Computed values

Task: estimate the HSE06 result for a C-site vacancy with H added, near the interface of SiO$_{2}$ on the polar faces of 4H-SiC (3.8 Å into the 4H-SiC from interface 1, the Si face, (0001), of 4H-SiC against SiO2) (remark: one site in one model; shallow levels aren't counted; the passivant doesn't stay bonded at the defect).
Answer: q(E$_{F}$ = E$_{VBM}$), 4H-SiC 3 e and thermodynamically stable charge state with the Fermi level at the 4H-SiC CBM -1 e